- amorphous SiO2 with 4.1 OH per nm², band of the symmetric Si-Cl stretch of Cl bonded to Si (one mode per cell) at the reacting site after the step O-H* + SiCl4 → O-SiCl3* + HCl, 1.5 nm² cell: DFT-PBEsol (remark: such values missed their lab check in r2SCAN+rVV10; one small patch, and a learned potential made the glass; another conformer than in r2SCAN+rVV10; the product may have lower forms; less sure, as it couples to atoms that were held) harmonic normal-mode frequency 442 1/cm
- ZB InP, Si_In–N_P pair, charge +1, C3v symmetry, local vibrational mode: the 2nd highest of 6, 2-fold degenerate: PBEsol at r2SCAN's lattice harmonic frequency calculated in the 64-atom host supercell with one k-point 393 1/cm
- 2H-WSe2 [P63/mmc], O on Se's site next to P on Se's site, 2H polytype, at the measured lattice, charge -1, C3v symmetry, local vibrational mode: the 3rd highest of 5: DFT-r2SCAN mode frequency (harmonic) 403 1/cm, harmonic vibrational frequency with ¹⁸O substituted for ¹⁶O at the defect O atom 401 1/cm
- bare Mo(110), band of the Mo-N stretch of NH2 bonded to Mo and N (mixed with the skeletal bend at NH bonded to two Mo and N; antisymmetric Mo-N stretch of NH bonded to two Mo and N; one mode per cell) at the reacting site after the step N2H4 → NHNH2* + H* (N2H4 dissociates at a bond to H), 1.1 nm² cell: rev-vdW-DF2 (remark: such values missed their lab check in r2SCAN+rVV10; the product may have lower forms) harmonic normal-mode frequency 397 1/cm
- H–Si(100)(2×1) with one Si–H bond per dimer atom, band of the skeletal bend at C bonded to two C and O (mixed with the rock of CH3 bonded to C; the 3rd highest in wavenumber of 4 such; 2 modes per cell) at the reacting site after the step Si-H* + Ir(acac)3 → Si-Ir(acac)2* + Hacac, 1.2 nm² cell: DFT-PBEsol (remark: the product may have lower forms) mean harmonic wavenumber weighted by IR intensity 529 1/cm
- clean (-111) facet of m-HfO2, band of the symmetric N-C stretch of CH3 bonded to N (mixed with the Si-O stretch of O bonded to two Hf and Si; the higher in wavenumber of 2 such; one mode per cell) at the reacting site after the step SiMe2(NMe2)2 → SiMe2(NMe2)* + NMe2*, 1.3 nm² cell: DFT-PBEsol (remark: such values missed their lab check in r2SCAN+rVV10; the product may have lower forms) harmonic normal-mode frequency 973 1/cm
- β-Si3N4(10-10) with 4.5 NH2/nm² and 4.5 NH/nm², band of the Si-N stretch of NH2 bonded to Hf and Si (mixed with the rock of NH2 bonded to Hf and Si; one mode per cell) at the reacting site after the step N-H* + HfCl4 → N-HfCl3* + HCl, 1.3 nm² cell: r2SCAN+rVV10 (remark: such values missed their lab check in r2SCAN+rVV10; the product may have lower forms) harmonic normal-mode frequency 716 1/cm
- surface-hydroxylated α-Al2O3(0001) with bridge-bonded OH at an areal density of 15.3 nm⁻², band of the antisymmetric C-H stretch of CH2 bonded to C and Zn (mixed with the antisymmetric C-H stretch of CH3 bonded to C; one mode per cell) at the reacting site after the step O-SiMe3* + ZnEt2 → O-ZnEt* + SiMe3Et (earlier: SiMe3(NMe2) binds at O-H and loses NMe2 as HNMe2), 1.4 nm² cell: DFT-PBEsol (remark: such values missed their lab check in r2SCAN+rVV10; another conformer than in r2SCAN+rVV10; the product may have lower forms) harmonic normal-mode frequency 3001 1/cm
- amorphous InGaZnO4 with 6.9 OH per nm², band of the Si-H stretch of SiH2 bonded to N and O (the higher in wavenumber of 2 such; one mode per cell) at the reacting site before the step O-SiH2(NEt2)* + H2O → O-SiH2(OH)* + HNEt2 (earlier: SiH2(NEt2)2 binds at O-H and loses NEt2 as HNEt2), 1.2 nm² cell: r2SCAN+rVV10 (remark: such values missed their lab check in r2SCAN+rVV10; one small patch, and a learned potential made the glass) harmonic normal-mode frequency 2195 1/cm, anharmonic frequency (Morse estimate) 2117 1/cm, harmonic wavenumber ν̃ of the deuterated analogue (D instead of H) 1579 1/cm
- Si0.5Ge0.5(100)-(2×1):H (one H bonded to each dimer atom), band of the rock of CH3 bonded to Si (the 3rd highest in wavenumber of 3 such; one mode per cell) at the reacting site after the step Si-H* + SiMe3(NMe2) → Si-SiMe3* + HNMe2, 1.2 nm² cell: rev-vdW-DF2 (remark: one random arrangement of the alloy; the product may have lower forms) harmonic normal-mode frequency 664 1/cm
- wurtzite GaN, F_i–Ge_Ga pair, charge 0, Cs symmetry, local vibrational mode: the 3rd highest of 8 found about its light atoms, mostly of atoms other than the defect's F: HSE06 at r2SCAN's lattice (remark: further local modes may be missing) mode frequency (harmonic) 790 1/cm
- AlN(10-10) slab with a single H adsorbed on every top-layer N and a single NH2 on every top-layer Al, loss peak (mostly the scissor of NH2 bonded to Al) in the infrared difference spectrum (after less before, reacting groups only, field normal to the surface, 20 cm-1 line width) of the step N-H* + N-Hf(NH2)3* → (N)2Hf(NH2)2* + NH3 (earlier: HfCl4 binds at N-H and loses Cl as HCl, then NH3 replaces the grafted group's Cl with NH2, releasing HCl (three times)), 0.9 nm² cell: r2SCAN+rVV10 (remark: the product may have lower forms) harmonic normal-mode frequency 1588 1/cm
- bare ruthenium (0001) substrate, band of the antisymmetric Ru-N stretch of NH bonded to three Ru (2 modes per cell) at the reacting site after the step NH2* → NH* + H* (earlier: NH2 is adsorbed alone), 1.0 nm² cell: DFT-PBEsol (remark: such values missed their lab check in r2SCAN+rVV10; the product may have lower forms) mean harmonic wavenumber weighted by IR intensity 468 1/cm
- β-Ga2O3, Si_Ga–C_O pair, charge 0, at a 3-fold site of O and a 4-fold site of Ga, C1 symmetry, local vibrational mode: the 3rd highest of 4: DFT-r2SCAN (remark: its lab check passed, but had no case like this; may lie within the host's longitudinal optical band) mode frequency (harmonic) 839 1/cm
- alpha-Ge, Bi_Ge–Al_Ge pair, at the measured lattice, charge 0, C3v symmetry, local vibrational mode: the highest of 2, 2-fold degenerate: DFT-HSE06 harmonic frequency calculated in the 64-atom host supercell with one k-point 406 1/cm